Calculated properties

Calculations on orthorhombic Co₅Ge (Cmmm, orthorhombic) with DFT-HSE06 yield an electronic density of states near the Fermi level (within about 0.4 eV) of 0.335 states/eV per atom, a spin polarization ratio near the Fermi energy of -28.66 % and a maximum site-projected spin moment of 1.850 μ_B.